First-principles data

monoclinic HfO2 (P21/c), Mg on Hf's site next to interstitial Cu, charge -1, atom: Mg with 6 O at 1.99 to 2.40 Å and 1 Cu at 2.41 Å, part of the defect by DFT-r2SCAN -> ground-state q_Bader(Mg) 1.69 e
Pt (Fm-3m), Pt-site Mg at the energy barrier top for 1/6[11-2] shear on (111) by DFT-r2SCAN -> magnesium Bader net charge at the nearest site to the fault plane 1.66 e, d_min(Mg–X) at the site nearest the fault plane, X = any neighboring atom 2.747 Å, Bader charge on Mg in the bulk-like region far from the fault 1.66 e, distance between Mg and its closest neighboring atom, far from the fault 2.758 Å, defect relaxation volume away from the fault, in the bulk-like region -0.6 Å3
monoclinic ZrO2 (P21/c), Cl on O's site next to Mg on Zr's site, charge -1, on the O site with 3 Zr at 2.05 to 2.16 Å, atom: Mg with 5 O at 1.95 to 2.24 Å and 1 Cl at 2.32 Å, part of the defect by DFT-r2SCAN -> ground-state q_Bader(Mg) 1.68 e
interstitial Mg in amorphous Ta40W35Si25, inserted into the largest voids, then relaxed, average over sites by DFT-r2SCAN (remark: a learned potential made the glass) -> QTAIM charge of Mg at the saddle point of the hop with the smallest migration barrier 1.53 e, V_Bader(Mg) at the lowest-barrier saddle point 4.9 Å3, magnetic moment of Mg at the easiest hop's saddle 0 Bohr magnetons, distance from Mg to its nearest atom at the easiest hop's saddle 2.41 Å
clean MgO(100), surface Mg atom (bonded to 5 O, and to Cl of the adsorbate; 0.1 Å above the adsorbate-free surface's top heavy atom) beside the adsorbed product of the step TiCl4 → TiCl3* + Cl*, surface coverage 0.71 nm⁻² by r2SCAN on r2SCAN+rVV10 geometries (remark: the product may have lower forms) -> Bader atomic charge q(Mg) in the electronic ground state 1.69 e, Mg Bader charge (core-hole state, incl. hole charge) 2.27 e
interstitial Mg in amorphous SrTiO3, q = +2 e, averaged over the simulation cells by DFT-r2SCAN (remark: a learned potential made the glass) -> Bader charge of magnesium (Mg) at the saddle point of the diffusion hop 1.74 e, total magnetisation at the diffusion saddle point 0.0 Bohr magnetons, nearest-neighbour distance of Mg at the migration saddle point 1.90 Å, strain energy of the glass at the transition state of migration 3.83 eV
interstitial Mg in amorphous Zn2SiO4, q = +2 e, averaged over the simulation cells by DFT-r2SCAN (remark: a learned potential made the glass) -> Bader charge of magnesium (Mg) at the saddle point of the diffusion hop 1.76 e, total magnetisation at the diffusion saddle point 0.0 Bohr magnetons, nearest-neighbour distance of Mg at the migration saddle point 1.88 Å, strain energy of the glass at the transition state of migration 3.81 eV
interstitial Mg in amorphous TaB2, inserted into the largest voids, then relaxed, average over sites by DFT-r2SCAN (remark: a learned potential made the glass) -> QTAIM charge of Mg at the saddle point of the hop with the smallest migration barrier 1.60 e, V_Bader(Mg) at the lowest-barrier saddle point 4.7 Å3, magnetic moment of Mg at the easiest hop's saddle 0 Bohr magnetons, distance from Mg to its nearest atom at the easiest hop's saddle 2.13 Å
4H-CSi, F_C-Mg_Si associate, 4H polytype, charge -1, on the C site with 4 Si at 1.89 Å and the Si site with 4 C at 1.89 to 1.90 Å, atom: Mg with 1 F at 1.90 Å and 3 C at 2.06 Å, part of the defect by DFT-r2SCAN -> ground-state q_Bader(Mg) 1.58 e
α-Al2O3 (R-3c), Ge on Al's site next to Mg on Al's site, charge 0, atom: Mg with 6 O at 1.93 to 2.13 Å, part of the defect by DFT-r2SCAN -> ground-state q_Bader(Mg) 1.67 e
clean TiN(100), Mg atom (bonded to 6 C, and to N of the surface) of intact adsorbed MgCp2, surface coverage 0.86 nm⁻² by r2SCAN on r2SCAN+rVV10 geometries (remark: partly dissociated, with a bond stretched by over 18%) -> Bader atomic charge q(Mg) in the electronic ground state 1.62 e, Mg Bader charge (core-hole state, incl. hole charge) 1.72 e, adsorbate's uptake of Bader electrons in response to core ionisation (overstates the charge transfer) 0.80